polar orthorhombic (Pca21) HfO2 with S on 6.25% of the anion sites, stress-free, Hf32O60S4 cell, single domain, axis 1 the long one and 3 along the polarization as counted from fluorite by HSE06 hybrid DFT (remark: not checked against measurements) -> elastic constant C44 63 GPa, elastic constant C55 88 GPa, elastic constant C66 125 GPa
polar o-ZrO₂ co-doped on the cation sublattice with Mg (6.25%) and W (6.25%), stress-free, one Zr₂₈Mg₂W₂O₆₄ SQS, monodomain, 1 = long axis, 3 = polarization direction with fluorite as the nonpolar reference by HSE06 hybrid DFT (remark: not checked against measurements) -> elastic constant C44 82 GPa, elastic constant C55 65 GPa, elastic constant C66 105 GPa
Hf₀.₅Zr₀.₅O₂ (polar orthorhombic, Pca2_1) co-doped with La on 12.5% and Ti on 6.25% of cation sites, with charge-compensating vacancies on 3.12% of the O sublattice, stress-free, one Hf₁₃Zr₁₃La₄Ti₂O₆₂ SQS, monodomain, 1 = long axis, 3 = polarization direction with fluorite as the nonpolar reference by r2SCAN+rVV10 (remark: not checked against measurements) -> elastic constant C44 64 GPa, elastic constant C55 56 GPa, elastic constant C66 83 GPa
polar o-Hf₀.₅Zr₀.₅O₂ co-doped on the cation sublattice with Mg (3.12%) and Ta (6.25%), stress-free, one Zr₁₅Hf₁₄Ta₂MgO₆₄ SQS, monodomain, 1 = long axis, 3 = polarization direction with fluorite as the nonpolar reference by r2SCAN meta-GGA (remark: not checked against measurements) -> elastic constant C44 89 GPa, elastic constant C55 84 GPa, elastic constant C66 123 GPa
polar orthorhombic (Pca21) Hf₀.₅Zr₀.₅O₂ with Y on 6.25% of the cation sites and H on 3.12% of the anion sites, stress-free, one Hf₁₅Zr₁₅Y₂O₆₂H₂ SQS, monodomain, 1 = long axis, 3 = polarization direction with fluorite as the nonpolar reference by HSE06 hybrid DFT (remark: not checked against measurements) -> elastic constant C44 91 GPa, elastic constant C55 81 GPa, elastic constant C66 119 GPa
polar o-HfO₂ co-doped on the cation sublattice with Mg (3.12%) and Mo (3.12%), stress-free, one Hf₃₀MgMoO₆₄ SQS, monodomain, 1 = long axis, 3 = polarization direction with fluorite as the nonpolar reference by HSE06 hybrid DFT (remark: not checked against measurements) -> elastic constant C44 93 GPa, elastic constant C55 80 GPa, elastic constant C66 123 GPa
polar Pca2₁ phase of HfO₂ with 6.25 cat.% Na and compensating vacancies on 4.69% of O sites, stress-free, one Hf₃₀Na₂O₆₁ SQS, monodomain, 1 = long axis, 3 = polarization direction with fluorite as the nonpolar reference by r2SCAN+rVV10 (remark: not checked against measurements) -> elastic constant C44 73 GPa, elastic constant C55 68 GPa, elastic constant C66 92 GPa
polar o-Hf₀.₅Zr₀.₅O₂ co-doped on the cation sublattice with Ge (6.25%) and Ce (6.25%), stress-free, one Hf₁₄Zr₁₄Ge₂Ce₂O₆₄ SQS, monodomain, 1 = long axis, 3 = polarization direction with fluorite as the nonpolar reference by r2SCAN meta-GGA (remark: not checked against measurements) -> elastic constant C44 73 GPa, elastic constant C55 50 GPa, elastic constant C66 90 GPa